Calculated properties

| compound | space group | system | theory | remark | result |
|---|---|---|---|---|---|
| c-BN | - | Hf on the B site | HSE06 | this method missed its lab check on levels | zero-phonon line for hole capture in charge state 0 5.11 eV; relaxation energy for hole capture in charge state 0 0.59 eV; average phonon energy for hole capture in charge state 0 101 meV; classical barrier for nonradiative hole capture in charge state 0 8.61 eV; emission peak energy for radiative hole capture in charge state 0 4.52 eV; full width at half maximum of the emission band at 300 K for hole capture at charge 0 0.59 eV |
| polar orthorhombic HfO2 | Pca21, orthorhombic | Ti on the Hf site | r²SCAN with HSE06 band edges | this method missed its lab check on levels | zero-phonon line for hole capture in charge state -1 3.95 eV; relaxation energy for hole capture in charge state -1 0.93 eV; average phonon energy for hole capture in charge state -1 70 meV; lower bound on the HR factor for hole capture at charge -1 13.3; classical barrier for nonradiative hole capture in charge state -1 2.47 eV; full width at half maximum of the emission band at 300 K for hole capture at charge -1 0.64 eV |
| 3C-SiC | F-43m, cubic | Sn on the C site | r²SCAN with HSE06 band edges | - | zero-phonon line for hole capture in charge state 0 1.12 eV; relaxation energy for hole capture in charge state 0 0.31 eV; average phonon energy for hole capture in charge state 0 79 meV; lower bound on the HR factor for hole capture at charge 0 4.0; classical barrier for nonradiative hole capture in charge state 0 0.52 eV; full width at half maximum of the emission band at 300 K for hole capture at charge 0 0.39 eV |